Q: What does LDA give for Sc6Sn2O (111) in Fm-3m, no. 225 (slab thickness = 10.2 Å)?
A: The D(E) averaged from about 0.2 eV below to about 0.2 eV above EF is 1.319 states/eV per atom.

Q: What does GGA-PBEsol give for TaCrGaC (11-20) in P-3m1, no. 164 (slab thickness = 6.0 Å)?
A: The D(E) averaged from about 0.2 eV below to about 0.2 eV above EF is 0.699 states/eV per atom, the spin polarization ratio near the Fermi energy is 19.97 % and the highest spin moment of any atom is 1.765 μ_B.

Task: estimate the HSE result for bcc vanadium (111) (slab thickness = 16.2 Å).
Answer: D(E) averaged from about 0.2 eV below to about 0.2 eV above EF 1.066 states/eV per atom

Task: estimate the TASK result for BaCd in Pm-3m, no. 221.
Answer: D(E) averaged from about 0.2 eV below to about 0.2 eV above EF 0.698 states/eV per atom and average Fermi velocity 6.721 10⁵ m/s